DFT results

DFT-HSE06 run on monoclinic HfO2 (space group P21/c), Li on Hf's site, net spin 2 μB at charge +1 and 1 μB at charge 0 (remark: the same atoms are lower as another defect; the host also self-traps holes; from an extrapolated curve; such barriers missed their lab check, and real ones can be far lower) finished: height of the crossing point above the initial-state minimum in the configuration coordinate diagram, hole capture at q = 0 = 0.10 eV, nonradiative hole capture barrier in the Marcus approximation, charge state 0 before capture = 0.11 eV
DFT-r2SCAN run on alpha-quartz SiO2 (space group P3221), Cr on Si's site, net spin 1 μB at charge +1 and 2 μB at charge 0 (remark: from an extrapolated curve; such barriers missed their lab check, and real ones can be far lower) finished: height of the crossing point above the initial-state minimum in the configuration coordinate diagram, hole capture at q = 0 = 0.02 eV
DFT-HSE06 run on wurtzite GaN (space group P63mc), Sc on Ga's site next to a vacancy of Ga, net spin 1 μB at charge -2 and 0 μB at charge -3 (remark: the carrier changes its orbital on the way; such barriers missed their lab check, and real ones can be far lower) finished: classical electron capture barrier at charge -2 from the configuration coordinate diagram = 0.06 eV, Marcus barrier height for electron trapping at the defect with charge -2 = 0.08 eV, nonradiative hole capture barrier in the Marcus approximation, charge state -3 before capture = 1.00 eV
HISS run on beta-silicon nitride (space group P63/m), aluminum replacing silicon (Al_Si), net spin 1 μB at charge 0 and 0 μB at charge -1 (remark: from an extrapolated curve; such barriers missed their lab check, and real ones can be far lower) finished: height of the crossing point above the initial-state minimum in the configuration coordinate diagram, hole capture at q = -1 = 0.01 eV
DFT-r2SCAN run on 4H-silicon carbide, beryllium replacing silicon (Be_Si), on the hexagonal site of Si, net spin 1 μB at charge -1 and 0 μB at charge -2 (remark: such barriers missed their lab check, and real ones can be far lower) finished: classical electron capture barrier at charge -1 from the configuration coordinate diagram = 0.47 eV
DD-r2SCAN run on silicon, scandium in an interstitial position (Sc_i), net spin 1 μB at charge +2 and 2 μB at charge +1 (remark: the spin is unsure; from an extrapolated curve; such barriers missed their lab check, and real ones can be far lower) finished: classical electron capture barrier at charge +2 from the configuration coordinate diagram = 1.76 eV, height of the crossing point above the initial-state minimum in the configuration coordinate diagram, hole capture at q = +1 = 0.88 eV
DD-r2SCAN run on InGaZnO4 (space group P2/m), S on O's site, with its cations ordered, on the O site with 3 In + 1 Zn neighbours at a mean 2.12 Å, net spin 0 μB at charge +4 and 1 μB at charge +3 (remark: it has rearranged away from the named sites; one charge is never the lowest (negative U); an unsure charge correction; such barriers missed their lab check, and real ones can be far lower) finished: height of the crossing point above the initial-state minimum in the configuration coordinate diagram, hole capture at q = +3 = 0.02 eV
DFT-r2SCAN run on monoclinic gallium oxide, oxygen monovacancy (V_O), on the O site with 3 Ga neighbours at a mean 1.87 Å, net spin 1 μB at charge +1 and 0 μB at charge 0, in a metastable form at charge +1 (remark: one charge is never the lowest (negative U); the host also self-traps holes; from an extrapolated curve; such barriers missed their lab check, and real ones can be far lower) finished: height of the crossing point above the initial-state minimum in the configuration coordinate diagram, hole capture at q = 0 = 0.00 eV